1. (CH₃)₂NNH₂(ads) → N(CH₃)₂(ads) + NH₂(ads) on ethylbenzene-precovered Mo(110) (1.7 PhEt per nm²), 1.75 nm² cell, PhEt: ethylbenzene: harmonic transition-state theory on rev-vdW-DF2 (remark: this method missed its lab check on clean surfaces' barriers; the search may have missed a lower arrangement of the layer; any barrier to entering the layer is left out; may be too fast, as any rise to the separated fragments isn't counted) log10 of the reactive sticking coefficient at 300 °C, neglecting site blocking by the layer 0.0
2. N₂H₄* → NH₂NH* + H* on Ru(10-15) with 2.4 Me-amd per nm², 1.69 nm² cell, Me-amd: N,N'-dimethylacetamidinate: harmonic transition-state theory on rev-vdW-DF2 (remark: this method missed its lab check on clean surfaces' barriers; the barrier may be too high, as the path starts above the reactants' lowest state; any barrier to entering the layer is left out) log10 of the reactive sticking coefficient at 300 °C, neglecting site blocking by the layer 0.0
3. elementary step O₃* → O₂* + O* on O-covered Ir(111) with 9.7 preadsorbed O atoms per nm², surface cell area 1.03 nm²: harmonic transition-state theory on optB88-vdW//rev-vdW-DF2 (remark: the same calculation in rev-vdW-DF2 missed its lab check on clean surfaces' barriers; the layer rearranges into a higher form than its reference, and a lower one may exist; the search may have missed a lower arrangement of the layer; the barrier may be too low, as DFT didn't follow the whole path; any barrier to entering the layer is left out) log10 of the reactive sticking coefficient at 300 °C, neglecting site blocking by the layer 0.0
4. CH₃CH₂OH* → CH₃CHOH* + H* on Rh(111) at a MeCp precoverage of 1.9 nm⁻², surface cell area 1.57 nm²: harmonic transition-state theory on optB88-vdW//rev-vdW-DF2 (remark: the same calculation in rev-vdW-DF2 missed its lab check on clean surfaces' barriers; any barrier to entering the layer is left out) log10 of the reactive sticking coefficient at 300 °C, neglecting site blocking by the layer -2.5